Simulation summary

MgO (Fm3̄m, no. 225), [111] tensile deformation with full transverse and shear relaxation / r2SCAN meta-GGA / relative change in volume ΔV/V_0 under 1% tensile strain: 0.7 % / relative change in volume ΔV/V_0 under 2.5% tensile strain: 1.9 % / relative change in volume ΔV/V_0 under 5% tensile strain: 3.9 % / relative change in volume ΔV/V_0 under 7.5% tensile strain: 6.0 % / relative change in volume ΔV/V_0 under 10% tensile strain: 8.3 % / relative change in volume ΔV/V_0 under 12.5% tensile strain: 10.7 %
isolated system of one neutral platinum atom and one neutral lead atom, sign convention: + for a positive Pb end, state: lowest found / scalar-relativistic r²SCAN / net electric dipole at a pair distance of 0.45 Å: -0.37 D / net electric dipole at a pair distance of 0.5 Å: 1.06 D / net electric dipole at a pair distance of 0.6 Å: 2.05 D / net electric dipole at a pair distance of 0.7 Å: 2.08 D / net electric dipole at a pair distance of 0.8 Å: 2.07 D / net electric dipole at a pair distance of 0.9 Å: 1.90 D
isolated system of one neutral helium atom and one neutral lithium atom, lowest state found, referenced to the free atoms / scalar-relativistic PBE0 (remark: not checked against measurements) / interaction energy at a separation of 0.6 Å: 22.52 eV / interaction energy at a separation of 0.7 Å: 13.91 eV / interaction energy at a separation of 0.8 Å: 8.621 eV / interaction energy at a separation of 0.9 Å: 5.369 eV / interaction energy at a separation of 1 Å: 3.376 eV / interaction energy at a separation of 1.1 Å: 2.159 eV
Sn substituting for one Co atom at a depth of 2.1 Å in Al/Co-terminated CoAl(110) / rev-vdW-DF2 (remark: metastable, as a structure with a displaced host atom lies over 1 eV lower) / h_Sn above the clean-surface top atomic plane: -1.79 Å / off-center displacement of Sn: 0.35 Å / distance from the tin atom to its nearest cobalt neighbor: 2.57 Å / distance from the tin atom to its nearest aluminum neighbor: 2.63 Å / QTAIM charge of Sn: -0.64 e / largest shift in a host atom's position: 0.57 Å
hydroxylated α-cristobalite SiO₂(101) (4.9 OH/nm², single silanols), etch step (*O)3SiF + HBr(g) → (*O)2SiBrF + *OH (HBr breaking the Si-O back bond), simulation cell of 1.63 nm² / HSE06-D3(BJ)//r²SCAN+rVV10 / theoretical E_g of the thin slab before reaction, surface states included: 7.75 eV / HOMO level of the slab before the etch step (E_vac = 0): -9.15 eV / slab LUMO energy vs. vacuum before the reaction step: -1.40 eV / theoretical thin-slab band gap including surface states at the transition state: 6.14 eV / theoretical E_g of the thin slab with adsorbed products, surface states included: 7.04 eV
gas-phase dissociative electron attachment e⁻ + Si(nPr)Cl → Si(nPr)⁻ + Cl / CCSD(T)//ωB97X-D3(BJ) (remark: not checked against measurements) / reaction threshold energy from thermochemistry at 0 K: 3.59 eV
the reaction Co(acac)3(g) + 1/2 H2(g) + 2 SiH4(g) → CoSi2(s) + 2 CH2CO(g) + 5 C2H4(g) + CO(g) + 3 H2O(g), acac: acetylacetonate / ωB97M-V with measured sublimation enthalpies and rev-vdW-DF2's formation energy of the solid (remark: this method missed its lab check) / reaction enthalpy at 298 K: 3.10 eV
cubic diamond (C), point defect Te_C, q = -1, S = 1/2, Te relaxed off-site, no electron-phonon scattering / HSE06 (partly with r²SCAN force constants) + T-matrix and Boltzmann transport (remark: the same calculation in r2SCAN missed its lab check on dopants that give free carriers; leaves out scattering by the defect's spin or reorientation; rough, as it's largely extrapolated to long waves; from a small supercell, whose images affect the defect strongly) / lattice thermal conductivity at 300 K for a defect concentration of 1 × 10²¹ cm⁻³: 98.1 W m-1 K-1
amorphous Rh80B20, melt-quenched, atoms at rest / r²SCAN + Kubo-Greenwood on PBEsol geometries (remark: this method missed its lab check on glasses; a learned potential made the glass) / residual (temperature-independent) part of the resistivity: 77.4 micro-ohm cm
the gas-phase silylation RhCl(PF3)2 + Si2H6 → Rh(SiH3)(PF3)2 + SiH3Cl / transition-state theory with Eckart tunneling on ωB97M-V//ωB97X-D3(BJ) (remark: not checked against measurements; in ωB97M-V at 300 °C it's limited by collisions, so only an upper bound; a far lower saddle may exist; overstated, as the saddle lies below the reactants) / log10 of the fraction of collisions leading to reaction at 100 °C (high-pressure limit): 0.0 / log10 of the fraction of collisions leading to reaction at 200 °C (high-pressure limit): 0.0 / log10 of the fraction of collisions leading to reaction at 300 °C (high-pressure limit): 0.0 / log10 of the fraction of collisions leading to reaction at 400 °C (high-pressure limit): -0.1
an isolated pair of neutral Zr atoms, lowest electronic state found, spin-unrestricted / scalar-relativistic r²SCAN (remark: the basis may hold a barely bound electron too tightly; spin-contaminated, so the true ground state's may differ) / number of spin-up minus spin-down electrons with the atoms 0.35 Å apart: 0.00
reaction CH₃CH₂C(O)CCHCHCH* + O* → CH₃CH₂C(O)CCHCHC* + OH* on the Co(0001) surface / RPBE//rev-vdW-DF2 (remark: not checked against measurements) / reaction energy relative to isolated adsorbed species, without coadsorbate interactions: 0.18 eV
parallel-stacked bilayer MoS₂ in AbA BcB registry, with -2% biaxial strain applied, stacking notation starts at the bottom, capitals mark anions / DFT-LDA (remark: not checked against measurements) / perpendicular distance between facing atomic planes of neighbouring layers: 2.931 Å / potential step ΔV (upper minus lower vacuum): -74.2 mV / interlayer shear mode (SM) frequency for rigid layers: 25.1 1/cm / out-of-plane rigid-layer mode frequency: 36.5 1/cm / K-point splitting of the top two valence bands: 81 meV / site-averaged interlayer electrostatic potential difference φ_upper − φ_lower: -70.6 mV
O vacancy near the amorphous HfO₂/amorphous InGa₃Zn₂O₈ interface, z = 1.4 Å into amorphous InGa₃Zn₂O₈, with z = 0 at interface 1 / r2SCAN meta-GGA (remark: one site in one model; one charge is only metastable; the glass itself may hold the carrier; includes a wider rearrangement of the stack; a lower structure may be missing; the same calculation in HSE06 missed its lab check) / +2/0 trap level above the valence band edge of amorphous InGa₃Zn₂O₈: 2.34 eV
clean C54-TiSi₂(001), reaction Ru(chd)(CO)3 → C9H7O3Ru* + H* (by C-H scission; Ru(chd)(CO)3 = tricarbonyl(1,3-cyclohexadiene)ruthenium), in-plane cell area 1.57 nm², pressure of the gas 10 Pa / transition-state theory on r²SCAN+rVV10 (remark: this method missed its lab check on sticking probabilities; the slab has a lower form; with estimated vibrations) / log10 of the reaction probability at 250 °C: 0.0
w-CoO(0001) with a bridging OH density of 5.7 × 10¹⁴ cm⁻² (Co native oxide model), reaction O-H* + HfCl4 → O-HfCl3* + HCl at a full inhibitor layer of aniline (bound by aniline + OH* → C6H6N* + H2O; 3.6 per nm²), in-plane cell area 1.40 nm², pressure of the gas 10 Pa / transition-state theory on optB88-vdW//r²SCAN+rVV10 (remark: not checked against measurements; a higher saddle may lie on the way; from a constrained structure, not a true saddle; the rate leaves out the wait in a deeper state, so may be far too fast; this method nearly closes the oxide's gap; with estimated vibrations) / log10 of net reaction events per site per second at 150 °C, disregarding competing reactions: 0.6 / log10 of net reaction events per site per second at 250 °C, disregarding competing reactions: 3.0 / log10 of net reaction events per site per second at 350 °C, disregarding competing reactions: 4.0
H-covered Ru(0001) (θ = 1 ML, fcc sites), O atom (bonded to Ru; one of 2 alike) of intact adsorbed RuO4, 0.99 nm⁻² coverage / r²SCAN+rVV10 (remark: at best metastable, as a reacted form is lower) / bond length d(O-Ru): 1.69 Å / height above the topmost non-hydrogen atom of the adsorbate-free surface: 4.5 Å
fcc Cu(100) with a thin melt-quenched Ta overlayer, layer with 26 atoms nm⁻², mean of 2 structures, cell cross-section 102 Å² / r2SCAN meta-GGA (remark: a learned potential made the layer) / average Cu–Ta bond length between deposited atoms and the substrate: 2.84 Å
180° domain wall on the (110) plane of Pca2_1 Hf₀.₅Zr₀.₅O₂, with the tetragonal pattern kept and the polar layers in register, cations ordered in planes that alternate along a / DFT (PBEsol) (remark: not checked against measurements) / domain wall energy per unit area: 318.2 mJ/m² / energy barrier for collective wall migration by one step (O remains in its cation tetrahedron): 64.1 mJ/m² / polarization change across the domain wall, O staying in its cation tetrahedron: 109.0 μC/cm²
HOCH₂CH₂OH(g) dissociating to CH₂CH₂OH(g) and OH(g), parent molecule: ethylene glycol / B2GP-PLYP-D3(BJ)//ωB97X-D3(BJ) (remark: not checked against measurements) / bond dissociation energy at 0 K: 3.96 eV
RuAl (Pm3̄m, no. 221), freestanding (110) thin film (t = 0.84 nm), d = 4 ML, current parallel to [001], T = 300 K / PBEsol on rescaled r²SCAN geometries (remark: not checked against measurements; functionals differ widely on its moments) / Sharvin conductance per unit width: 12.3 G₀/nm / Sharvin conductance per unit cross section G_Sh/A: 1.13 ×10¹⁵ S/m² / ratio of ballistic conductance per cross-sectional area to that of the bulk: 0.884 / fraction of bulk conductivity at the same constant scattering time: 0.706
isolated system of one neutral argon atom and one neutral lead atom, lowest state found, referenced to the free atoms / scalar-relativistic MP2 (remark: not checked against measurements) / interaction energy at a separation of 0.4 Å: 4015.5 eV / interaction energy at a separation of 0.45 Å: 2858.6 eV / interaction energy at a separation of 0.5 Å: 2091.2 eV / interaction energy at a separation of 0.6 Å: 1199.3 eV / interaction energy at a separation of 0.7 Å: 713.9 eV / interaction energy at a separation of 0.8 Å: 436.0 eV
non-crystalline SiOₓ of composition x = 1.5 (Si₄₄O₆₆ cell), reaction Si-O + H2O → Si-OH + H-O of one molecule with one Si-O bond, one representative site, d(Si–O) = 1.64 Å, ∠Si–O–Si = 124°, attacked Si bound to 4 O, leaving O to 2 Si / r²SCAN+rVV10 (remark: this method missed its lab check on reaction energies; the glass is a bond-switching model) / free energy change of the reaction at 25 °C with every gaseous species at 1 bar: 1.19 eV / free energy change of the reaction at 400 °C with every gaseous species at 1 bar: 1.81 eV / free energy change of the reaction at 900 °C with every gaseous species at 1 bar: 2.59 eV
the reaction SiCl* → Cl* + Si* on Ni/Si-terminated NiSi(010) (axes b < a < c) / harmonic transition-state theory on optB88-vdW//rev-vdW-DF2 (remark: the same calculation in rev-vdW-DF2 missed its lab check on barriers; the saddle is mainly another motion than the bond's breaking) / log10 k_f(200 °C) in s⁻¹: 7.3 / log10 k_f(300 °C) in s⁻¹: 8.2 / log10 k_f(400 °C) in s⁻¹: 8.8 / log10 of the reverse rate constant in s⁻¹ at 300 °C, per site at unit coverages: 8.7